Computed values

When LaMgNO (Pmc2_1, No. 26) is calculated with DFT-PBEsol, the Hill shear modulus is 26.88 GPa, the E_Hill is 72.93 GPa, the Hill-averaged Poisson ratio is 0.356, the v_L (polycrystal) is 4.924 km s⁻¹ and the S-wave velocity of the polycrystalline material is 2.325 km s⁻¹.

We ran PET-MAD-S 1.6 (machine-learned potential) on intermetallic Sc3ZrSn2 (P-4m2, No. 115) and found that its Hill shear modulus is 43.32 GPa, its E_Hill is 107.9 GPa, its C11 is 109.7 GPa, its C12 is 53.09 GPa, its C13 is 40.21 GPa and its C33 is 151.6 GPa.